Calculated properties

Cd₄SeSPo₂ (I4̄)
functional: rVV10
formation energy referenced to the I4̄2d phases of Cd₂SPo and Cd₂SePo: 0.525 meV per atom